oxygen on a monolayer of Ag on Os(0001) at +1.6% strain
functional: PET-MAD (a learned potential)
O adsorption energy at 1/4 ML: -1.45 eV
O adsorption energy from 1/4 to 1/2 ML: 0.0387 eV
O adsorption energy from 1/2 to 1 ML: 1.13 eV
upright O vibration at 1/4 ML: 435 cm⁻¹

O$_{ads}$ on (0001)-oriented Re
functional: HSE06
O adsorption energy at 1/4 ML: -3.80 eV
O adsorption energy from 1/4 to 1/2 ML: -3.78 eV

atomic oxygen on an Al monolayer on Mo/Al(111) at a strain of +2%
functional: r²SCAN (four layers)
O adsorption energy at 1/4 ML: -4.34 eV
O adsorption energy from 1/4 to 1/2 ML: -4.67 eV
change in work function at 1/4 ML: -0.10 eV
upright O vibration at 1/4 ML: 365 cm⁻¹

atomic oxygen on a Pt monolayer on Au/Pt(111) at a strain of -0.5%
functional: PET-MAD (a learned potential)
O adsorption energy at 1/4 ML: -1.93 eV
O adsorption energy from 1/4 to 1/2 ML: -1.13 eV
O adsorption energy from 1/2 to 1 ML: 0.201 eV
upright O vibration at 1/4 ML: 462 cm⁻¹